Simulation summary

r²SCAN+rVV10 run on 1L CuGaP2Se6 (CuInP2S6 prototype), uniform polarization reversal at fixed lattice, starting with the dipole pointing up, s is the path length over all atoms (remark: not checked against measurements) finished: height of the mobile cation above the layer's middle at s = 0.26 Å = 1.00 Å, height of the mobile cation above the layer's middle at s = 0.52 Å = 0.75 Å, height of the mobile cation above the layer's middle at s = 0.77 Å = 0.50 Å, height of the mobile cation above the layer's middle at s = 1.02 Å = 0.27 Å, height of the mobile cation above the layer's middle at s = 1.29 Å = 0.00 Å